DFT results

DFT-r2SCAN run on BiAcBaO₄ (space group No. 74) finished: n(Ba 5p) per atom summed over filled states = 5.8, VBM-referenced center of mass of the occupied Ba 5p partial DOS = -11.51 eV, n(Bi 6s) per atom summed over filled states = 1.8, VBM-referenced center of mass of the occupied Bi 6s partial DOS = -8.33 eV, n(Bi 6p) per atom summed over filled states = 1.3, VBM-referenced center of mass of the occupied Bi 6p partial DOS = -3.52 eV
r2SCAN+rVV10 run on CuTlNaBr₃ (space group No. 11) finished: density-of-states mass of conduction electrons = 0.65 mₑ, effective conduction band density of states (300 K) = 1.3e+19 cm⁻³, energy offset of the second conduction band from the first = 0.55 eV, hole mass = 6.5 mₑ, m*_DOS,h = 9.7 mₑ, valence band effective density of states Nv at room temperature = 7.6e+20 cm⁻³
DFT-r2SCAN run on Zn₂CuCa₆ (space group No. 71) finished: first-neighbor distance r(Zn–Zn) = 2.44 Å, shortest Ca–Zn bond length = 3.02 Å, shortest Ca–Cu bond length = 3.18 Å
DFT-r2SCAN run on Zn₃CuRh₂Hf₃ (space group No. 189) finished: N(EF) with SOC = 0.50 per eV per atom, SOC-corrected cohesive energy = 4.67 eV/atom
r2SCAN+rVV10 run on Cs₃Sb (space group No. 194) finished: E_form = -0.55 eV/atom
r2SCAN+rVV10 run on C4H2Cl2O3 (space group P-1) finished: n(Cl 3p) per atom summed over filled states = 5.0, VBM-referenced center of mass of the occupied Cl 3p partial DOS = -3.04 eV
DFT-r2SCAN run on Cu₃SrSi (space group No. 74) finished: partial DOS of Sr 4d states at EF per eV and Sr atom = 0.45, partial DOS of Cu 3d states at EF per eV and Cu atom = 0.080, partial DOS of Si 3p states at EF per eV and Si atom = 0.32
DFT-r2SCAN run on CuPtSbS2 (space group Cmc21) finished: stiffness matrix element C11 = 163 GPa, stiffness matrix element C12 = 86.5 GPa, stiffness matrix element C13 = 59.7 GPa, stiffness matrix element C22 = 155 GPa, stiffness matrix element C23 = 62.0 GPa, stiffness matrix element C33 = 215 GPa
r2SCAN+rVV10 run on C₆H₄N₆ (space group No. 14) finished: shortest C–H bond length = 1.08 Å, first-neighbor distance r(N–N) = 1.13 Å, first-neighbor distance r(C–C) = 1.39 Å
DFT-r2SCAN run on Ga₄NiCa (space group No. 63) finished: interband contribution to ε2 at 3 eV = 14, interband contribution to ε2 at 5 eV = 5.6
DFT-r2SCAN run on IrCrHf₂ (space group No. 123) finished: magnetic moment = 0.27 μ_B/atom
r2SCAN+U shifted to the HSE06 gap run on WMn₂O₅ (space group No. 15) finished: theoretical excess of the optical onset over the energy gap = 0.22 eV, optical absorption edge at 10 μm⁻¹ (direct transitions only) = 3.03 eV, 589 nm absorption coefficient due to k-conserving transitions = 0.00 per μm, ideal solar cell efficiency η (thickness L = 0.5 μm, direct absorption) = 7.9 %